Compound, Space group, Case, Functional, Remark, Result
interstitial B at the coincidence interface of tetragonal MoSi2(110) with two sheets of graphene, -, "one solute atom per 0.71 nm², matched at 4:13 surface cells, rotated by 13.9°, graphene strained by 2.1% and 1.8%", r2SCAN+rVV10, "not checked against measurements; an idealized interface, with no sites tried inside the graphene", "minimum segregation energy over all sites, referenced to an interstitial site in bulk MoSi2 (negative = attractive) -1.84 eV"
gas-phase dissociative ionization e⁻ + AsCl2(SMe) → AsCl2 + SMe⁺ + 2 e⁻, -, -, CCSD(T)//ωB97X-D3(BJ), not checked against measurements, 0 K thermochemical limit for the reaction 11.71 eV
N segregated at the Σ9 (114)[1-10] symmetric tilt grain boundary in fcc Cu, -, area per solute atom of 1.08 nm², RPBE, the same calculation in r2SCAN missed its lab check, "ΔE_seg for the lowest-energy segregation site, bulk Cu interstitial reference (negative = attractive) -0.42 eV"
amorphous InGaZnO4 (cooled at 3 K/ps), -, "Zn atom (neighbours O at 1.94, 1.95, 2.03 and 2.09 Å; nearest metal Zn at 2.67 Å), defect-free, quenched sample 4", r2SCAN ΔSCF, not checked against measurements; a learned potential made the glass, XPS chemical shift ΔEb of the Zn 2p level relative to its mean in the defect-free film 0.27 eV
Ti(OiPr)4 adsorbed on amorphous Si3N4 with 4.3 NH2 and 4.3 NH per nm², -, associative (non-dissociative) adsorption at 0.43 nm⁻², ωB97M-V//r2SCAN+rVV10, "not checked against measurements; partly dissociated, with a bond stretched by over 18%; one small patch, and a learned potential made the glass; the surface is metastable, as it has a lower form; a bond of the surface opens", adsorption energy (negative if bound) -1.84 eV
HF-induced splitting of In(OH)2(H2O)-PH2 (InP model cluster) at its In–P bond under aqueous conditions, -, "explicit solvation by 3 further H2O, 1 mol dm⁻³ etchant, mechanism in which the metal first coordinates the new ligand", DLPNO-CCSD(T)/CBS//B3LYP-D4 plus ωB97M-V/SMD solvation, "this method missed its lab check; no saddle was found, so a constrained structure stands in for it; includes the metal's uptake of water; the metal may hold too few waters", Gibbs free energy change ΔG on going from the separated reactants to the second TS (In–F bond formation) at 25 °C 47.2 kJ mol⁻¹
OH-terminated amorphous SiO2 (4.1 OH/nm²), -, "reaction O-SiH(NMe2)2* → O-SiH(NMeCH2)* + HNMe2 (hydrogen transfer between ligands; following O-H* + SiH(NMe2)3 → O-SiH(NMe2)2* + HNMe2; the grafted Si is bonded to one O of the surface), 1.45 nm² surface cell", r2SCAN+rVV10, not checked against measurements; one patch of a glass that a learned potential made; other bonds change too, "Ea,rev (from adsorbed products) 1.10 eV; energetic span of the reaction path, desorption included (largest rise from any state to a later one) 2.90 eV"
amorphous In-Ga-Zn oxide (In:Ga:Zn = 1:3:2), -, "O atom (bonded to 2 Ga and 1 Zn at 1.87 to 2.04 Å), defect-free, quenched sample 2", r2SCAN meta-GGA, such values missed their lab check; a learned potential made the glass, NQCC C_Q for ¹⁷O 5.44 MHz; asymmetry parameter η of the electric field gradient tensor 0.11
hexagonal titanium silicocarbide (Ti3SiC2), "P63/mmc, No. 194", "vacancy-assisted tungsten migration, substituting for Si, as a complex with a vacant Si site", optB86b-vdW on r2SCAN geometries, not checked against measurements; activation energies built on it missed their lab check, "migration barrier within the (001) plane 0.99 eV; highest saddle-point energy for solute jumps, relative to the most stable solute–vacancy pair 0.99 eV"
hydroxylated α-Al2O3(0001) slab carrying 15.3 bridging OH groups per square nanometer of surface, -, "Br atom (bonded to B; accepting 2 H bonds from O; one of 3 alike) of intact adsorbed BBr3, surface concentration Γ = 0.73 nm⁻²", r2SCAN on r2SCAN+rVV10 geometries, a bond of the surface opens, "Bader effective charge of bromine in the ground state -0.58 e; net Bader charge of the core-ionized bromine atom, core-hole charge included 0.09 e; adsorbate Bader electron gain in the core-hole state (overstates charge transfer) 0.14; spread of initial-state Br 3d5/2 binding-energy shifts over like sites (maximum minus minimum) 0.20 eV"
rutile stannic oxide, "P42/mnm, No. 136", boron substituting for oxygen, HSE06 hybrid DFT, an unsure finite-size correction; the host's gap may be too narrow, (5+/3+) charge transition level above the VBM 1.57 eV; (5+/3+) charge transition level below the CBM 1.29 eV
germanium (Ge), -, "substitutional vanadium, charge state -1, 2 unpaired electrons", r2SCAN meta-GGA, -, V–Ge distance to the 4 nearest Ge neighbors 2.46 Å; longitudinal force constant ΦL(V–Ge) for the 4 Ge atoms nearest to V 7.8 eV/Å²
adsorbed Cu 2-mer on clean rutile-type TiO2(110), -, "lowest-energy geometry found, no chemical reaction with the support", HSE06+D3(BJ)//r2SCAN+rVV10, the same calculation in r2SCAN+rVV10 missed its lab check; depends on the slab's thickness, "E_bind per atom, free-atom reference (positive = stable) 2.15 eV"
amorphous InGaZnO_x (In/Ga/Zn molar ratio 1/2/1), -, "O vacancy (charge +1; the missing O was bonded to 1 In, 2 Ga and 1 Zn; nearest metals Ga at 1.8 Å, In at 1.9 Å, Ga at 2.5 Å, Zn at 2.6 Å and Ga at 3.8 Å)", LAK on r2SCAN geometries, not checked against measurements; a learned potential made the glass; this form is never the stable one in HSE06, "standard deviation σ of the entire In, Ga and H hyperfine pattern in ESR 111.0 mT; residual In, Ga and H hyperfine-induced ESR width without the dominant nucleus (SD of the full spectrum about its centre) 63.4 mT; spin participation ratio (as a fraction of a cell of about 170 atoms) 0.050"
the gas-phase dissociative ionization e⁻ + LaOBr → LaO⁺ + Br + 2 e⁻, -, -, r2SCAN-D4//ωB97X-D3(BJ), not checked against measurements, 0 K thermochemical limit for the reaction 9.63 eV
reaction 2 Al(CH3)3(g) + MoO2I2(g) → Mo(s) + 2 AlI(g) + 2 CO(g) + H2(g) + 4 CH4(g), -, -, ωB97M(2) with measured sublimation enthalpies, the same calculation in ωB97M-V missed its lab check, ΔH_rxn(298 K) 1.83 eV
h-boron nitride, "P63/mmc, No. 194", "nitrogen-site vacancy, at the measured lattice, charge 0, spin 1/2, about Cs symmetry, nucleus: N with 3 B at 1.44 to 1.45 Å, 3.12 Å from the atom with the most spin", PBEsol on HSE06 geometries, -, ¹⁴N Fermi contact hyperfine constant 2.90 MHz; ¹⁴N anisotropic hyperfine constant b (A∥ = a + 2b) 0.73 MHz; ¹⁴N quadrupole coupling constant e²qQ/h 0.16 MHz; site spin magnetisation (Voronoi-cell integration) 0.016 electrons
amorphous WO3 with 4.1 OH/nm² (model of the native oxide on W), -, "reaction O-[C4H13NSi]* + MoO2Cl2 → O-MoOCl2(O[C4H13NSi])* at a full inhibitor layer of bis(dimethylamino)dimethylsilane (bound by SiMe2(NMe2)2 + 2 H* → SiC4H13N* + C2H7N; 2.0 per nm²), less one molecule per cell,, in-plane cell area 1.46 nm², pressure of the gas 10 Pa", transition-state theory on ωB97M-V//r2SCAN+rVV10, "not checked against measurements; one patch of a glass that a learned potential made; the product can fall back, so it assumes a further step that takes 1 s; with estimated vibrations", "log10 of the site-normalised net rate (s⁻¹) at 250 °C, parallel reactions not considered -13.1; log10 of the site-normalised net rate (s⁻¹) at 400 °C, parallel reactions not considered -13.3; log10 of the site-normalised net rate (s⁻¹) at 550 °C, parallel reactions not considered -13.4"
Cu2O(100) with 5.6 bridging OH per 100 Å² (model for the native oxide on copper), -, "reaction [C2H3O2]* + HfCl4 → Cl* + [C2H3O2]HfCl3* at a full inhibitor layer of acetic acid (bound by AcOH + OH* → C2H3O2* + H2O; 5.6 per nm²), less one molecule per cell,, 1.43 nm² supercell", HSE06-D3(BJ)//r2SCAN+rVV10, not checked against measurements, adsorbed-product state energy with respect to the isolated reactants -1.29 eV
"Y,F-codoped t-ZrO2 (P42/nmc) with 6.25% Y on the cation sublattice and 3.12% F on the anion sublattice", -, "0 GPa, Zr30Y2O62F2 quasirandom supercell, single configuration", DFT (PBEsol), not checked against measurements, pseudocubic short-axis length 5.089 Å; intermediate-length cell edge in the pseudocubic setting 5.092 Å; long-axis lattice parameter of the pseudocubic cell 5.194 Å
gaseous GeH(OMe)3⁺, -, "doublet, cation of: trimethoxygermane", ωB97X-D3(BJ), -, largest O–Ge–O bond angle 112 deg
"fluorinated wurtzite ZnO(0001), with 5.6 bridging F per nm², after replacing 0.9 O per nm² by 2 F each", -, 1.08 nm² cell, r2SCAN+rVV10, "a rebuilt layer, which a real surface needn't reach; from a provisional projection; the polar slab has an unscreened field", "average per-bond F–Zn ICOHP of introduced fluorine (coordinated by 4 Zn, at least one exceeding its height by more than 0.6 Å) -0.87 eV; mean F–Zn bond index ICOBI for added F located more than 0.6 Å below the topmost of its 4 bonded Zn 0.09"
gas-phase dissociative electron attachment e⁻ + C3F8 → n-C3F7⁻ + F, -, parent molecule: octafluoropropane, B2GP-PLYP-D3(BJ)//ωB97X-D3(BJ), not checked against measurements, 0 K thermochemical limit for the reaction 3.28 eV
gas-phase reaction Co(dmae)3 → Co(dmae)2 + dmae, -, dmae: 2-dimethylaminoethoxo, a collision-limit estimate on ωB97M-V//PBE0-D3(BJ), not checked against measurements; a ground state's spin is unsure, log10 of an upper bound on the high-pressure rate constant in s⁻¹ at 200 °C 3.6; log10 of an upper bound on the high-pressure rate constant in s⁻¹ at 300 °C 6.5; log10 of an upper bound on the high-pressure rate constant in s⁻¹ at 400 °C 8.6